First-principles data

gas-phase reaction LaCp2(iBu) → LaCp2 + iBu / a collision-limit estimate on ωB97M(2)//PBE0-D3(BJ) (remark: not checked against measurements) / log10(k∞,max/s⁻¹) at 200 °C -10.2 / log10(k∞,max/s⁻¹) at 300 °C -5.0 / log10(k∞,max/s⁻¹) at 400 °C -1.4
single gas-phase pair of neutral P and In atoms, lowest state identified, atoms colliding head-on, vs. initial relative kinetic energy / scalar-relativistic r²SCAN (remark: not checked against measurements) / distance of closest approach r0 at E = 1000 eV 0.556 Å / distance of closest approach r0 at E = 3000 eV 0.3771 Å